Calculated properties

compound & system & theory & remark & result \\
\hline
MgO(100) with each replaced O exchanged for 2 F, 0.7 per nm², starting from the bare surface & recoil ejection of MgF2 from the surface, MgF2 (bridging ligands included) given a 11.7 eV kick normal to and out of the surface, 4 Mg-O and 5 F-Mg bonds to the surface, Mg lying 1.41 Å below the top atom, 1.41 nm² lateral cell, 0 K, one MD run & r2SCAN molecular dynamics & - & ΔE_pot(t = 110.67 fs) 9.05 eV \\
initially clean W(110) surface with O at a coverage of 4.7 × 10¹⁴ cm⁻² & recoil ejection of W from the surface, W launched straight out along the surface normal, E_recoil = 12.58 eV, 10×W-W + 2×W-O bonds, 1.15 Å under the highest atom, A = 0.85 nm², T = 0 K, one run & r2SCAN molecular dynamics & - & ΔE_pot(t = 15.43 fs) 1.57 eV; ΔE_pot(t = 32.27 fs) 3.33 eV; ΔE_pot(t = 47.24 fs) 4.71 eV; ΔE_pot(t = 68.24 fs) 6.14 eV; ΔE_pot(t = 89.24 fs) 7.62 eV; ΔE_pot(t = 116.24 fs) 9.44 eV \\
WSe2 monolayer & one impact of a neutral 5 eV H atom, normal incidence, aimed 0.1 Å from the highest W atom, path passing 1.84 Å from one top Se and 1.87 Å from another, slab at 0 K, depth below the host's highest atom (negative above) & r2SCAN molecular dynamics & one trajectory, not a mean & ΔE_pot(t = 63.8 fs) 0.07 eV \\
Si(100)-(2×1), with one F on each dimer atom & one impact of a neutral 15 eV Ar atom, incident along the normal, aimed at a point 0.1 Å from the middle of the widest gap between the top atoms, on a line that passes 1.89 Å from Si 1.2 Å below the top and 0.15 Å from Si 2.5 Å below the top, slab at 0 K, depths below the host's highest atom, negative above it & r2SCAN molecular dynamics & one trajectory, not a mean & ΔE_pot(t = 1.3 fs) -0.03 eV; ΔE_pot(t = 8.9 fs) 0.00 eV; ΔE_pot(t = 16.6 fs) 0.09 eV; ΔE_pot(t = 24.2 fs) 0.21 eV; ΔE_pot(t = 31.9 fs) 0.70 eV; ΔE_pot(t = 39.9 fs) 2.75 eV \\
clean Ge(100)-p(2×2) (buckled dimers) + 0.8 HBr/nm² & recoil ejection of GeBr from the surface, single trajectory, recoil energy 7.327 eV, whole GeBr group kicked along the outward surface normal, 3 Ge–Ge bonds to the surface, group's Ge atom 2.23 Å below the topmost atom, 1.28 nm² cell, 0 K & r2SCAN molecular dynamics & - & ΔE_pot(t = 18.39 fs) 0.76 eV; ΔE_pot(t = 35.99 fs) 2.01 eV; ΔE_pot(t = 57.99 fs) 3.05 eV; ΔE_pot(t = 82.19 fs) 3.84 eV; ΔE_pot(t = 108.59 fs) 4.47 eV; ΔE_pot(t = 141.59 fs) 4.89 eV \\
bare GaSb(110) slab & recoil ejection of Ga from the surface, 1.58 nm² slab at 0 K, Ga launched at 5.505 eV along the outward normal from 0.77 Å below the top atom, 3 bonds to substrate Sb, single run & r2SCAN molecular dynamics & - & ΔE_pot(t = 121.84 fs) 3.50 eV; ΔE_pot(t = 143.61 fs) 3.90 eV; ΔE_pot(t = 173.87 fs) 4.29 eV; ΔE_pot(t = 208.25 fs) 4.50 eV \\
pristine Cu(111) & one impact of a neutral 50 eV Ar atom, target at 0 K, bombarded at 75° to the normal, line of incidence 1.68 and 0.98 Å from two Cu atoms in the top surface plane, depth zero at the highest host atom, negative on the vacuum side & r2SCAN molecular dynamics & one trajectory, not a mean & ΔE_pot(t = 145.8 fs) 0.96 eV; ΔE_pot(t = 185.9 fs) 0.70 eV \\
initially bare monoclinic HfO2(-111), after adding 10.7 HF per nm² & one impact of a neutral 50 eV Ar atom, incident along the normal, on a line that passes 1.26 Å from H 0.3 Å below the top and 1.79 Å from F 0.2 Å below the top, slab at 0 K, depths below the host's highest atom, negative above it & r2SCAN molecular dynamics & the total energy wasn't well conserved; one trajectory, not a mean & ΔE_pot(t = 170.5 fs) 18.54 eV; ΔE_pot(t = 291.7 fs) 17.01 eV \\
(101) face of α-cristobalite SiO2 hydroxylated with 4.9 single Si–OH per square nanometre & one impact of a neutral 25 eV Ar atom, incident along the normal, aimed at a point 0.1 Å from the highest Si atom, on a line that passes 0.87 Å from O at the top and 1.68 Å from H 0.1 Å above the top, slab at 0 K, depths below the host's highest atom, negative above it & r2SCAN molecular dynamics & the total energy wasn't well conserved; one trajectory, not a mean & ΔE_pot(t = 60.8 fs) 14.60 eV; ΔE_pot(t = 100.4 fs) 12.93 eV; ΔE_pot(t = 139.4 fs) 8.91 eV; ΔE_pot(t = 178.4 fs) 8.80 eV; ΔE_pot(t = 217 fs) 7.13 eV; ΔE_pot(t = 257.1 fs) 5.72 eV \\
bare GaAs(110) slab & recoil ejection of Ga from the surface, PKA: Ga, 3 Ga-As bonds to the surface, depth 0.66 Å below the highest atom, recoil energy 6.752 eV at polar angle 25° from the outward normal, random unblocked azimuth, 1.35 nm² cell, 0 K, single MD trajectory & r2SCAN molecular dynamics & - & ΔE_pot(t = 13.66 fs) 0.87 eV; ΔE_pot(t = 27.91 fs) 2.12 eV; ΔE_pot(t = 44.15 fs) 2.66 eV; ΔE_pot(t = 61.7 fs) 3.03 eV; ΔE_pot(t = 80.5 fs) 3.55 eV; ΔE_pot(t = 104.86 fs) 4.22 eV \\
Ru(0001), with a quarter layer of O in hcp hollows (2×2) & recoil ejection of O from the surface, 6.322 eV O recoil perpendicular to and away from the surface, outermost site, 3 O–Ru surface bonds, cell area 1.01 nm², 0 K, one run & r2SCAN molecular dynamics & - & ΔE_pot(t = 6.41 fs) 1.45 eV; ΔE_pot(t = 14.41 fs) 3.81 eV; ΔE_pot(t = 26.23 fs) 5.03 eV; ΔE_pot(t = 39.73 fs) 5.47 eV; ΔE_pot(t = 60.73 fs) 5.74 eV \\
Mo(110)-(2×1)-O, 0.5 ML O in threefold hollow sites & one impact of a neutral 50 eV Ar atom, θ = 0°, aim point 0.1 Å from the topmost Mo atom, impact parameters 1.77 Å to O at 1.1 Å above the top and 1.78 Å to O at 1.1 Å above the top, T = 0 K, depth positive below the host's topmost atom and negative above & r2SCAN molecular dynamics & one trajectory, not a mean & ΔE_pot(t = 0.8 fs) -0.03 eV; ΔE_pot(t = 5 fs) 0.03 eV; ΔE_pot(t = 9.2 fs) 0.66 eV; ΔE_pot(t = 13.5 fs) 3.43 eV; ΔE_pot(t = 18 fs) 16.60 eV; ΔE_pot(t = 21.3 fs) 34.90 eV \\